Computed values

| compound | case | functional | remark | Hf 4f7/2 XPS binding energy referred to the vacuum level of the surface before adsorption and calibrated to a single measured peak [eV] |
|---|---|---|---|---|
| amorphous HfO2 with 6.7 OH per nm² | surface Hf atom (bonded to 6 O, and to N of the adsorbate; 3.3 Å below the adsorbate-free surface's top heavy atom) beside intact adsorbed N2O, coverage 0.84 per nm² | HSE06 ΔSCF on r2SCAN+rVV10 geometries | its lab check passed, but had no case like this; one small patch, and a learned potential made the glass; its calibration, in a metal, may not carry over; less sure for a transition metal in a compound | 20.85 |